First-principles data

Within ωB97M-V//ωB97X-D3(BJ), the gas-phase dissociation MoCp(CO)(NO) → MoCp(NO) + CO (remark: not checked against measurements; the double hybrid and the other functionals disagree; a ground state's spin is unsure; spin-contaminated) is found to have a bond dissociation energy at 0 K of 1.90 eV. Within harmonic transition-state theory on rev-vdW-DF2, COH* → CO* + H* on the Si-terminated CoSi2(111) surface (remark: this method missed its lab check on barriers) is found to have a log10 of the forward rate constant in s⁻¹ (200 °C) of 8.9, a log10 of the forward rate constant in s⁻¹ (300 °C) of 9.6, a log10 of the forward rate constant in s⁻¹ (400 °C) of 10.1 and a log10 of the backward rate constant in s⁻¹ (300 °C, per site at unit coverages) of -3.8. N on O's site next to a vacancy of O in wurtzite ZnO (space group P63mc) (charge +1, atom: O with 4 Zn at 1.89 to 2.02 Å, 3.2 Å from the defect) was studied in PBEsol ΔSCF on r2SCAN geometries (remark: such values missed their lab check), where its core-level O 1s binding-energy shift (relative to the perfect crystal) equals 0.60 eV. The etch step *RhBr + *Br → RhBr2(g) (the Rh is an adatom, and takes Br from the terrace) on Rh(111) at a terrace loading of 4.0 Br/nm² (simulation cell with a 0.99 nm² cross-section parallel to the surface) was studied in transition-state theory on r2SCAN+rVV10 (remark: not checked against measurements; a higher saddle may lie on the way; another form of the site takes a further ligand with no barrier; r2SCAN+rVV10's magnetism here may be an artefact; the products lie above the transition state), where its log10 of the rate constant of crossing the barrier in s⁻¹ (25 °C) equals 10.0, its log10 of the rate constant of crossing the barrier in s⁻¹ (250 °C) equals 11.0 and its log10 of the rate constant of crossing the barrier in s⁻¹ (600 °C) equals 11.5. the reaction Al(acac)(CH3)* → Al(acac)* + CH3* on Co(0001) (acac: acetylacetonate) was studied in rev-vdW-DF2, where its Al-C distance in the transition state (breaking bond) equals 2.58 Å, its magnitude of the transition state's imaginary frequency (rigid slab) equals 113 cm-1, its net Bader charge on the adsorbate in the transition state equals 0.10 e and its zero-point correction to the forward barrier equals -0.03 eV. Within r2SCAN+rVV10//rev-vdW-DF2, the reaction Ta(NH2)I* → Ta(HI)(NH)* on N-terminated ε-TaN(10-11) (remark: the same calculation in rev-vdW-DF2 missed its lab check) is found to have an activation barrier from the adsorbed reactant of 2.63 eV. Within r2SCAN+rVV10, single In atom on unsupported graphene with a six-carbon hole (one ring) functionalized with H, one per rim atom on all 6 rim atoms (remark: not checked against measurements) is found to have a barrier to pass through the sheet from where it lands of 2.34 eV. Within PBEsol on HSE06 geometries, the model's 21 Al atoms bonded to four O in the amorphous Al2O3 in a stack of amorphous Al2O3 on amorphous In3GaZn2O8 (remark: atoms' shifts narrowly missed their lab check; one small model of the interface; the frozen core made Al's shifts 12% off in test molecules) is found to have a mean initial-state Al 2p binding-energy shift (relative to the mean line inside the amorphous Al2O3) of -0.14 eV, a lowest initial-state Al 2p binding-energy shift (relative to the mean line inside the amorphous Al2O3) of -0.80 eV and a highest initial-state Al 2p binding-energy shift (relative to the mean line inside the amorphous Al2O3) of 0.62 eV.